Calculated properties

| formula | space group | system | theory | remark | result |
|---|---|---|---|---|---|
| lithium chloride | No. 71 | neutral chlorine self-interstitial, +1.6% biaxial strain in the (110) plane, 32-atom supercell | GGA-PBE | - | net spin moment of the cell 1 μB; largest spin moment on one atom 0.431 μB |
| elemental selenium | No. 55 | substitutional iodine atom, doped with 3.12% iodine | GGA-PBEsol | - | lattice constant a 4.190 Å; lattice constant b 8.294 Å; lattice constant c 2.720 Å; mean distance from the doped site to its 6 nearest neighbours 3.057 Å; change in volume per atom 5.947 % |
| Br3 Cu1 Rb1 (010) surface | No. 60 | 12.2 Å thin film | GGA-PBEsol | not the ground state | magnetic moment 0.2 μB per atom |
| Br3 P1 Y2 | No. 123 | - | MACE-MPA-0 (machine-learned potential) | - | shear modulus (Hill average) 25.46 GPa; Young's modulus (Hill average) 65.32 GPa; elastic constant C11 117.6 GPa; elastic constant C12 26.79 GPa; elastic constant C13 3.12 GPa; elastic constant C33 149.7 GPa |
| ordered Ba$_2$Hf$_{0.5}$Zr$_{0.5}$PbO$_6$ | No. 139 | - | SevenNet-l3i5 (machine-learned potential) | - | formation energy -2.5 eV per atom |
| Ag1 Au5 | - | (110) film, roughly 8 Å in thickness, a {210} face of the cubic parent, outermost gold substituted with platinum | GGA-PBEsol | - | mean distance to the nearest neighbour 2.702 Å; height between the outermost atoms 6.691 Å; distance from a replaced site to the nearest atom of the rest of the film 2.644 Å |
| ordered InSb$_{0.5}$As$_{0.5}$ | No. 115 | - | rSCAN | doubtful: it includes the strain energy of another functional's geometry | energy of mixing from InSb and InAs in the F-43m structure 24.84 meV/atom |
| PdAg3 | - | (100) film, about 10 Å thick, with Mg for the outermost Pd | r2SCAN meta-GGA | - | work function 3.9 eV |
| C1 Cr2 N1 Nb2 (010) surface | No. 11 | 4.6 Å thin film | GGA-PBEsol | doubtful | mean distance to the nearest neighbour 2.000 Å; distance between the film's outermost nuclei 3.215 Å; shortest distance between two atoms 1.920 Å |
| Si4Ge3Sn | P3m1 | neutral Si vacancy (next to 1 Ge and 3 Si), 32-atom cell | GFN1-xTB (tight binding) | - | density of states within about 0.4 eV of the Fermi level 0.332 states/eV per atom |
| Ge1 Si1 W1 | No. 107 | tin dopant on a germanium site, 1/9 substitution | rev-vdW-DF2 | doubtful: it includes the strain energy of another functional's geometry | substitution energy 1.4 eV |
| Mg3 S1 Se2 (10$\bar{1}$0) surface | No. 164 | 13.1 Å thin film | DFT-LDA | - | electron affinity 4.0 eV |
| Ge1 Hf1 Mn1 (10$\bar{1}$0) surface | No. 189 | 5.7 Å thin film | r2SCAN meta-GGA | - | magnetic moment 1.1 μB per atom |
| Nb3 O8 W1 | No. 12 | - | GGA-PBE | - | density of states within about 0.4 eV of the Fermi level 0.447 states/eV per atom |
| paraelectric SbSI | Pnma | Si substituting for Sb, 1 in 8 | SevenNet-l3i5+D3(BJ) (machine-learned potential) | - | substitution energy 0.1 eV |
| GaAlAsSb | Pmm2 | - | HSE06@PBE | - | calculated band gap 0.6 eV |
| Pt3 S2 Se4 | No. 146 | neutral sulfur antisite on the selenium site (site 1 of 2), supercell size: 36 atoms | PBE+D3(BJ) | - | density of states within about 0.4 eV of the Fermi level 0.212 states/eV per atom |
| ordered In$_{0.5}$Al$_{0.5}$P$_{0.5}$Sb$_{0.5}$ (11$\bar{2}$0) surface | No. 160 | 4.2 Å thin film | RPBE | - | calculated smallest direct gap 1.793 eV |
| CuPt-ordered In$_{0.5}$Ga$_{0.5}$Sb (11$\bar{2}$0) surface | - | 8.9 Å thin film | PET-OMat-S (machine-learned potential) | - | surface energy 0.4 J/m² |
| Al1 B1 N1 P1 | No. 160 | - | GGA-PBEsol | - | volume 11 Å³ per atom |
| iron diselenide (001) surface | No. 205 | 11.4 Å thin film | r2SCAN meta-GGA | doubtful | calculated smallest direct gap 0.499 eV |
| Mg2 O4 Pb1 | No. 227 | - | MACE-MPA-0 (machine-learned potential) | - | Poisson's ratio (Hill average) 0.311; longitudinal speed of sound in a polycrystal 5.673 km/s; transverse speed of sound in a polycrystal 2.972 km/s; elastic Debye temperature 427.4 K |
| C1 N1 Nb1 V1 (11$\bar{2}$0) surface | No. 156 | 8.7 Å thin film | GGA-PBE | - | density of states within about 0.2 eV of the Fermi level 0.704 states/eV per atom |
| ordered MoS$_{0.75}$Te$_{1.25}$ | No. 6 | - | rev-vdW-DF2 | - | formation energy -0.5 eV per atom |